Simulation summary

With harmonic transition-state theory on rev-vdW-DF2, we obtain for CH3CH2OH(ads) → CH2CH2OH(ads) + H(ads) on Ru(0001) at a PhEt precoverage of 1.3 nm⁻² (1.59 nm² cell, PhEt: ethylbenzene) (remark: this method missed its lab check on clean surfaces' barriers; any barrier to entering the layer is left out) a common logarithm of the reaction probability per surface collision from the gas phase at 300 °C, layer blocking not included of -4.5.

With harmonic transition-state theory on r2SCAN+rVV10//rev-vdW-DF2, we obtain for *CH3OH → *CH2OH + *H on CO*-precovered Rh(111), 6.0 CO* nm⁻² (A = 1.01 nm²) (remark: the same calculation in rev-vdW-DF2 missed its lab check on clean surfaces' barriers; any barrier to entering the layer is left out; the slab's lower magnetic state isn't used) a common logarithm of the reaction probability per surface collision from the gas phase at 300 °C, layer blocking not included of 0.0.

With harmonic transition-state theory on rev-vdW-DF2, we obtain for *(CH3)2NNH2 → *CH3N(CH2)NH2 + *H on CH2CHCHCH2*-precovered Mo(110), 1.8 CH2CHCHCH2* nm⁻² (A = 1.12 nm²) (remark: this method missed its lab check on clean surfaces' barriers; any barrier to entering the layer is left out; may be too fast, as any rise to the separated fragments isn't counted) a common logarithm of the reaction probability per surface collision from the gas phase at 300 °C, layer blocking not included of 0.0.

With harmonic transition-state theory on optB88-vdW//rev-vdW-DF2, we obtain for (CH3)2NNH2(ads) → CH3N(CH2)NH2(ads) + H(ads) on Ir(111) at a F precoverage of 11.6 nm⁻² (A = 1.03 nm²) (remark: the same calculation in rev-vdW-DF2 missed its lab check on clean surfaces' barriers; any barrier to entering the layer is left out; may be too fast, as any rise to the separated fragments isn't counted) a common logarithm of the reaction probability per surface collision from the gas phase at 300 °C, layer blocking not included of 0.0.

Calculations on the reaction AlH(CH3)2* → Al(CH3)2* + H* on Al-terminated θ-CuAl2(001) precovered with 6.8 CH3 per nm² (A = 1.46 nm²) with harmonic transition-state theory on rev-vdW-DF2 (remark: this method missed its lab check on clean surfaces' barriers; the barrier may be too high, as the path starts above the reactants' lowest state; the surface itself rearranges; the layer rearranges into a higher form than its reference, and a lower one may exist) yield a common logarithm of the reaction probability per surface collision from the gas phase at 300 °C, layer blocking not included of -4.1.

Calculations on the reaction AlClI2* → AlClI* + I* on Al/Co-terminated CoAl(110) with harmonic transition-state theory on rev-vdW-DF2 (remark: this method missed its lab check on barriers) yield a log10 of the reactive sticking coefficient at 300 °C of 0.0.